Calculated properties

| Compound | System | Theory | Remark | Interlayer spacing d (between the facing atomic planes) [Å] |
|---|---|---|---|---|
| parallel bilayer of boron phosphide on MoS2 in AbA Bc stacking | sites lettered from the bottom, anions in capitals, strained to a common lattice | rev-vdW-DF2 | not checked against measurements; sensitive to the choice of valence shells | 3.267 |